First-principles data

crystal  symmetry  system  theory  Bader atomic charge at a single O site (distance to defect centre: 1.3 Å) [e]  Bader atomic charge at a single O site (distance to defect centre: 1.4 Å) [e]  Bader atomic charge at a single O site (distance to defect centre: 2.4 Å) [e]  Bader atomic charge at a single O site (distance to defect centre: 2.6 Å) [e]  Bader atomic charge at a single O site (distance to defect centre: 2.7 Å) [e]  Bader atomic charge at a single O site (distance to defect centre: 2.9 Å) [e]
monoclinic HfO2  #14  tantalum-for-hafnium substitution paired with a lanthanum-for-hafnium substitution, charge state 0  r²SCAN  -1.25  -1.24  -1.25  -1.35  -1.28  -1.34